DFT results

At the r²SCAN+rVV10 level, In2TiF6 (C2/m) shows a unit cell dimension a of 6.447 Å, a cell length b of 7.339 Å, a D_calc of 4.285 g/cm^3, a mean nearest-neighbor separation of 2.008 Å and a β (conventional cell) of 110.8 deg.

At the r²SCAN level, Ti3Se (Cmcm) shows a unit cell dimension a of 3.410 Å, a cell length b of 9.531 Å, a cell parameter along the c axis of 8.016 Å, a D_calc of 5.674 g/cm^3 and a mean nearest-neighbor separation of 2.589 Å.